RbPbTlBr$_{6}$ (space group P312), +1.5% biaxial strain in the (11-20) plane by r2SCAN meta-GGA → lattice strain perpendicular to the (11$\bar{2}$0) planes -1.749 %
Nb$_{8}$Hf (space group I4/mmm), on the lattice of Nb8V by DFT (PBEsol) (remark: without LO-TO splitting) → maximum zone-center phonon frequency (no LO-TO splitting) 228 1/cm